Computed values

formula & symmetry & system & functional & remark & result \\
\hline
a-GeO2 & - & one N2 molecule, min.-energy site, 1 cell, d(center–nearest atom) = 2.89 Å in pristine glass, min. contact d(N···O) = 2.94 Å & rev-vdW-DF2 on r2SCAN+rVV10 geometries & not checked against measurements; a learned potential made the glass & solution energy (from the free gas, negative if bound) -0.19 eV \\
hexagonal Ta2AlC & P6_3/mmc, #194 & B bound to the C vacancy, B neighboring 6 Ta, incl. C vacancy formation, μ_B from B2H6 with H2 as product, μ_C from pure C & PBEsol on rescaled r2SCAN geometries & not checked against measurements & solution energy (without zero-point energy) 0.27 eV; solution energy (with zero-point energy from r2SCAN) -0.03 eV \\
hexagonal NbN & P-6m2, #187 & Be_N, chemical potentials bounded by the elemental phases or spontaneous vacancy formation, competing compounds not considered & PBEsol on r2SCAN geometries & not checked against measurements & solution energy (Nb-rich, Be from bulk Be) 3.28 eV; solution energy (N-rich, Be from bulk Be) 5.94 eV \\
hexagonal Ti2AlC & P6_3/mmc, #194 & Mg_i & PBEsol on r2SCAN geometries & not checked against measurements; it pushes an atom of Al off its site & solution energy (against bulk Mg) 1.96 eV \\
orthorhombic TiSi2 & Fddd, #70 & Cr_i & PBEsol on r2SCAN geometries & not checked against measurements & solution energy (against bulk Cr) 2.82 eV \\
Ni3Si & Pm-3m & interstitial Ru & PBEsol on r2SCAN geometries & not checked against measurements; it pushes an atom of Ni off its site & solution energy (against bulk Ru) 4.47 eV \\
orthorhombic Ni2Si & Pnma, #62 & Ta_Si & RPBE on r2SCAN geometries & not checked against measurements & solution energy (against bulk Ta and bulk Si) 1.55 eV \\
tin interstitial in amorphous hydrogenated silicon, 10 at.% hydrogen & - & net charge 0, mean of per-cell minimum-energy sites & r2SCAN+rVV10 on r2SCAN geometries & not checked against measurements; a learned potential made the glass; the glass settled further in some cells & solution energy (against bulk Sn) 0.15 eV; solution energy (against a free Sn atom) -3.24 eV \\
cubic RuTi & Pm-3m, #221 & Re_Ru, chemical potentials bounded by the elemental phases or spontaneous vacancy formation, competing compounds not considered & DFT-r2SCAN & not checked against measurements & solution energy (Ru-rich, Re from bulk Re) 0.50 eV; solution energy (Ti-rich, Re from bulk Re) -1.20 eV \\
hexagonal NbSi2 & P6_222, #180 & Ta_Nb, chemical potentials bounded by the elemental phases or spontaneous vacancy formation, competing compounds not considered & DFT-r2SCAN & not checked against measurements & solution energy (Nb-rich, Ta from bulk Ta) 0.22 eV; solution energy (Si-rich, Ta from bulk Ta) -1.39 eV \\
cubic NiAl & Pm-3m, #221 & Sc_Ni & DFT-r2SCAN & not checked against measurements & solution energy (against bulk Sc and bulk Ni) 2.23 eV \\
TaB2 & P6/mmm & interstitial Pt & PBEsol on r2SCAN geometries & not checked against measurements; it pushes an atom of B off its site & solution energy (against bulk Pt) 6.69 eV \\